Simulation summary

Compound, Space group, System, Theory, Remark, Principal ¹³C hyperfine coupling constant of smallest magnitude [MHz], Intermediate-magnitude principal value of the ¹³C hyperfine tensor [MHz], A(¹³C) principal value (largest in magnitude) [MHz], Core spin-polarisation contribution to the ¹³C Fermi contact term [MHz]
4H-SiC, P63mc, "interstitial H next to interstitial H, 4H polytype, charge -1, spin 1/2, about C1 symmetry, nucleus: C with 4 Si at 1.88 to 1.95 Å and 1 H at 2.10 Å, 2.1 Å from the atom with the most spin", HSE06 hybrid DFT, this charge is never the stable one, 19.2, 19.2, 31.4, -3.19
C, Fd-3m, "Cu(C), charge 0, spin 3/2, about Td symmetry, nucleus: C with 3 C at 1.50 Å and 1 Cu at 1.79 Å, 1.79 Å from the atom with the most spin, mean of 4 alike", HSE06 hybrid DFT, -, 8.15, 8.15, 55.0, -18.6
alpha-Al2O3, R-3c, "C on Al's site next to a vacancy of Al, charge +3, spin 5/2, about C1 symmetry, nucleus: C with 3 O at 1.28 to 1.29 Å, part of the defect, 6.48 Å from the atom with the most spin", HSE06 hybrid DFT, -, -0.10, -0.29, 0.42, 0.00
quartz (SiO2), P3221, "(C(O)–Sn(Si)) defect complex, charge +1, spin 1/2, about C1 symmetry, nucleus: C with 2 O at 1.36 to 1.42 Å and 1 Si at 1.97 Å, part of the defect and with the most spin", HSE06 hybrid DFT, this charge is never the stable one, 118, 119, 351, -88.2
ordered Hf0.5Zr0.5O2, Pc, "C(O), polar orthorhombic phase, Hf and Zr in alternate (001) planes, charge +3, spin 1/2, on the O site with 2 Hf and 2 Zr at a mean 2.19 Å, about C1 symmetry, nucleus: C with 2 O at 1.38 to 1.39 Å, 1 Hf at 2.26 Å and 2 Zr at 2.32 to 2.74 Å, part of the defect and with the most spin", HSE06 hybrid DFT, -, 6.45, 10.4, 198, -70.5
wurtzite AlN, P63mc, "C on N's site next to interstitial H, charge +1, spin 1/2, about Cs symmetry, nucleus: C with 1 H at 1.10 Å and 4 Al at 2.00 to 2.22 Å, part of the defect and with the most spin", HSE06 hybrid DFT, -, -14.8, -16.5, 150, -61.9
diamond cubic Si, -, "(Ga(Si)–C(i)) defect complex, charge 0, spin 1/2, about C2v symmetry, nucleus: C with 2 Si at 1.82 Å and 1 Ga at 1.92 Å, part of the defect and with the most spin", HSE06 hybrid DFT, -, 10.1, 11.9, 171, -63.8